DFT results

Zr grain-boundary diffusion in fcc Cu along the Σ5 (310)[001] symmetric tilt boundary by RPBE (remark: the same calculation in r2SCAN missed its lab check; may depend on the cell's width) → migration barrier of the Zr interstitial or interstitialcy (along [001]) 1.73 eV